crystal, symmetry, theory, interband ε2 (3 eV), interband ε2 (5 eV)
TaBe12 intermetallic, I4/mmm, r2SCAN meta-GGA, 14, 12
Lu4CoB13 (lutetium cobalt boride), P4/mnc, r2SCAN meta-GGA, 9.8, 8.8